Computed values

Q: What does DFT-LDA give for TiCu₃ (Pm-3m) (remark: doubtful; without LO-TO splitting)?
A: The maximum zone-center phonon frequency (no LO-TO splitting) is 244 cm⁻¹.

Task: estimate the PET-MAD-S 1.6 (machine-learned potential) result for FrRb₃I₄ (Cmmm) (remark: without LO-TO splitting).
Answer: maximum zone-center phonon frequency (no LO-TO splitting) 79 cm⁻¹

Task: estimate the r2SCAN+D3(BJ)-ATM result for Ca₂Cd₂AsS₂Cl (Imm2).
Answer: theoretical E_g^dir 0.891 eV

Task: estimate the r²SCAN result for RbGaBr₂Cl (P-1).
Answer: maximum phonon frequency at Γ (simulation cell) 343.0 cm⁻¹ and alloy formation enthalpy from the C2/m parent compounds RbGaCl₃ and RbGaBr₃ -0.680 meV atom⁻¹

Q: What does PBEsol+D4 give for MgSe (P4₂/mnm) (+0.8% biaxial strain in the (100) plane)?
A: The lowest optical phonon frequency at Γ (imaginary shown as negative) is 33.68 cm⁻¹, the ⟨ε_∞⟩ is 4.729 and the polarization-averaged long-wavelength refractive index is 2.175.
When unstrained MgSe (rock salt, Fm-3m) is measured, the electronic permittivity is 5.9 and the refractive index is 2.44 (at 589 nm).

Q: What does r²SCAN give for In₃GaAs₃Sb (R3m)?
A: The lowest optical phonon frequency at Γ (imaginary shown as negative) is 35.45 cm⁻¹, the Tr(κ_L)/3 at 300 K is 18.61 W m-1 K-1, the κ_L (⊥ c, 300 K) is 19.48 W m-1 K-1, the c-axis component of the lattice thermal conductivity tensor at 300 K is 16.87 W m-1 K-1 and the κ_l,avg (300 K, no isotope scattering) is 18.70 W m-1 K-1.

Task: estimate the Stillinger-Weber (force field) result for Hg₃STe₂ (Cc).
Answer: elastic-constant Debye temperature T_D 152.3 K

Task: estimate the r2SCAN+D3(BJ) result for InSe (C2/m) (+0.75% biaxial strain in the (100) plane) (remark: doubtful: it relaxed to a cell whose proportions differ from the given one's by over 8%).
Answer: volume 27.2 Å3/atom

Q: What does sX-LDA give for BaC₂ (C2/c)?
A: The theoretical band gap E_g is 2.77 eV.

Task: estimate the PET-OMat-S (machine-learned potential) result for Cu₃VS₃Se (R3m) (+1.5% uniaxial strain along [11-20]).
Answer: strain energy E_s 0.769 meV atom⁻¹ and σ (uniaxial, tension positive) 0.842 GPa

Task: estimate the HSE result for phenacite-type Ge₃N₄ (+3.6% shear strain between [1-100] and [11-20]).
Answer: theoretical band gap E_g 3.73 eV

Q: What does HSE give for K₂Pb₂S₃ (C2/m)?
A: The volume is 33.3 Å3/atom.

Task: estimate the r²SCAN result for BaLa₂Se₃ (P-3m1) (+2.4% shear strain between [11-20] and [0001]).
Answer: average nearest-neighbor distance 3.073 Å, minimum first-shell coordination distance d_min of La 3.026 Å and longest La bond length in the first coordination shell 3.128 Å

Task: estimate the HSE06+BSE result for KLiZnS₂ (I-4m2).
Answer: index of refraction at 589 nm (excitons included) 2.303

Q: What does r²SCAN give for TaZrV2N4 (Pmm2)?
A: The ΔH_f is -1.31 eV atom⁻¹.

Q: What does DFT-LDA give for NiCuIn4 (I422) (remark: doubtful: it includes the strain energy of another functional's geometry)?
A: The ΔH_f is -0.08 eV atom⁻¹.